Formula, Symmetry, Case, Method, Remark, Result
1T-SiTe2, P-3m1, +3% uniaxial strain along [11-20], r2SCAN+rVV10, -, density of states within about 0.2 eV of the Fermi energy 0.380 states/eV per atom; Fermi velocity averaged over the Fermi surface 5.109 10⁵ m/s
Al2PtRh2IrMn2, P-4m2, -, GGA-PBEsol, -, density of states within about 0.2 eV of the Fermi energy 0.309 states/eV per atom; spin polarization near the Fermi level 47.27 %; VRH shear modulus G 97.28 GPa; Hill-averaged Young's modulus 254.1 GPa; elastic stiffness c11 370.8 GPa; elastic stiffness c12 107.7 GPa
NiPtFe3Cu, Pmm2, at 2.5 GPa, HSE06, -, density of states within about 0.2 eV of the Fermi energy 0.357 states/eV per atom; spin polarization near the Fermi level -42.24 %; maximum site-projected spin moment 3.405 μB
Rh2SrBaO6, P3m1, "+3.6% biaxial strain in the (0001) plane, other dimensions held", GGA-PBEsol, -, density of states within about 0.2 eV of the Fermi energy 0.606 states/eV per atom; ΔE vs. the undeformed cell 14.84 meV per atom; average of the two in-plane principal stresses (tension taken as positive) 4.586 GPa
Cu4BaP2, R-3m, -1% biaxial strain in the (0001) plane, GGA-PBEsol, -, density of states within about 0.2 eV of the Fermi energy 0.293 states/eV per atom; ΔE vs. the undeformed cell 2.418 meV per atom; average of the two in-plane principal stresses (tension taken as positive) -2.287 GPa
Ge2S2SeTe, Pm, +1.5% biaxial strain in the (100) plane, HSE06+D3(BJ), -, density of states within about 0.2 eV of the Fermi energy 0.200 states/eV per atom
AlNi4Y2Si3, P-4m2, +1.6% biaxial strain in the (001) plane, SCAN, doubtful, density of states within about 0.2 eV of the Fermi energy 0.493 states/eV per atom
AlIr2Ca2, Immm, +0.75% uniaxial strain along [001], SCAN+rVV10, -, density of states within about 0.2 eV of the Fermi energy 0.452 states/eV per atom